DFT results

[PBEsol] intermetallic W2Cr3Mo (space group Amm2, #38): volume = 13.5 Å³/atom
[HSE06] magnesium zinc telluride Mg5ZnTe6 (space group P-31m, #162), +2% strain applied along the [0001] axis: volume = 26.0 Å³/atom
[WC] Zn2GeTe4 (space group I-4, #82) (remark: doubtful: it includes the strain energy of another functional's geometry): formation energy = -0.21 eV/atom
[optB88-vdW] intermetallic MgPd2Cu (space group Fm-3m, #225): calculated band gap = 0.00 eV
[MACE-MPA-0 (machine-learned potential)] ZnHgSe2 (space group Cm), -1% uniaxial strain along [001] (remark: without LO-TO splitting): highest zone-center phonon frequency = 193 cm-1
[LDA] Ni6BiSb (space group Cmmm): density of states within about 0.4 eV of the Fermi level = 0.836 states/eV per atom
[r²SCAN] cesium molybdenum fluoride Cs2MoF5 (space group P4/mmm, #123) (remark: not the ground state): volume = 23.0 Å³/atom
[HSE06] CaMg2As2O8 (space group P-3, #147): formation energy = -2.19 eV/atom
[MACE-MPA-0 (machine-learned potential)] V3Si2Ge4 (space group C2): volume = 13.9 Å³/atom
[r²SCAN] Li2InAlSeS3 (space group P1, #1), under biaxial strain of +0.8% in the (001) plane: energy relative to the unstrained cell = 0.355 meV/atom, mean in-plane stress, positive in tension = 0.318 GPa
[PET-MAD-S 1.6 (machine-learned potential)] Fr2K2OCl2 (space group I4/mmm, #139): volume = 34.5 Å³/atom
[r²SCAN] intermetallic TaNb2Ag6In3 (space group Cmmm, #65): lowest optical phonon at the zone centre (negative if imaginary) = 60.26 cm⁻¹